Simulation summary

Crystal  Space group  Case  Method  Remark  Result
BaLiBiTe3  #11  -  r2SCAN  -  volume per atom 35.1 Å³/atom
LaPtSbO6  #149  -  PBEsol  -  volume per atom 13.8 Å³/atom
Mn2CoPd9  #123  -  PBEsol  -  DOS within ~0.4 eV of E_F 1.052 states/eV per atom; spin polarization around the Fermi energy -18.66 %; maximum atom-resolved spin moment 3.819 Bohr magnetons
Zr8Ir5RhFe2  #8  -  HSE06  doubtful: it includes the strain energy of another functional's geometry  E_form -0.61 eV atom⁻¹
C5FeO5  #15  under 0.5 GPa pressure  HSE06+D3  -  conduction-band effective mass 2.96 mₑ
CuGeF4  #15  under 3 GPa pressure  HSE06  -  magnetic moment per atom 0.17 μ_B/atom
Sn4Se3SC4N4F4  #6  -1.5% biaxial strain parallel to (001)  rev-vdW-DF2  -  volume per atom 20.2 Å³/atom
SnGeO3  #14  -  HSE06  -  calculated energy gap 2.81 eV